First-principles data

According to MACE-MPA-0 (machine-learned potential), RhAu8 [#139] has an elastic modulus C44 of 38.55 GPa, a maximum zone-centre vibrational frequency of the computational cell of 132.6 cm-1, a Poisson's ratio (Voigt–Reuss–Hill average) of 0.409, an aggregate compressional wave velocity VP of 3.191 km s⁻¹, a vt (polycrystal) of 1.252 km s⁻¹ and a Debye temperature from elastic constants of 162.3 K.
According to LDA, a (100) film of FeIr2Rh (about 8 Å thick ({110} on the underlying tetragonal axes)) has a net magnetic moment μ of 0.74 μ_B/atom.
At the PBEsol level, a (001) film of NiSi (about 8 Å thick, with Co for the outermost Ni) shows a work function of 4.60 eV.
At the HSE06 level, the (010) surface of Pu [Fddd] (4.1 Å film) shows a work function of 3.30 eV.
At the HSE06 level, the (010) surface of YHOSe [P21/m] (13.8 Å film) shows a theoretical lowest direct bandgap of 3.470 eV.
At the PBEsol level, a Zn-for-Na substitution in RbNaS [#129] (1 in 8) (remark: doubtful) shows a total spin moment ms of the cell of 0.109 Bohr magnetons and a maximum spin magnetic moment on a single atom of 0.006 Bohr magnetons.
According to MACE-MPA-0 (machine-learned potential), ZrIrCoZn(110) [#216] (8.7 Å film) has a surface energy of 1.71 J m⁻².
According to MACE-MPA-0 (machine-learned potential), VGa2 [#70] has a V/N of 17.0 Å3/atom.
At the HISS level, the (010) surface of IrPTe [Pca21] (12.1 Å film) shows a CBM depth below vacuum of 4.07 eV.
According to PBEsol+SOC, FeIrGa(10-10) [#189] (4.1 Å film) has a surface energy of 2.05 J m⁻².
At the PBEsol level, the (101) surface of Mg5Pt3 [I4/mcm] (9.4 Å film) shows a work function of 3.67 eV.
At the PBEsol level, a Cd-for-Ag substitution (11-fold site) in YAg6Al4 [#187] (1 in 18) shows an electronic density of states near the Fermi level (within about 0.4 eV) of 0.303 states/eV per atom.
At the LDA level, HgGeSe(110) [#31] (9.9 Å film) shows an E_vac − E_VBM of 4.85 eV.
According to PBEsol, a neutral Sc-on-Zn antisite (site 1 of 2) in ScZn2BiO6 [R3] (40-atom cell) has a total spin moment ms of the cell of 0.926 Bohr magnetons and a maximum spin magnetic moment on a single atom of 0.151 Bohr magnetons.
According to r2SCAN+rVV10, a Ga-for-Pt substitution (next to 4 Cu and 8 Pt) in WPt6Cu [#123] (1 in 24) has an electronic density of states near the Fermi level (within about 0.4 eV) of 0.534 states/eV per atom.
According to HSEsol, BaIn2Ga(010) [#38] (12.6 Å film) has a work function of 3.43 eV.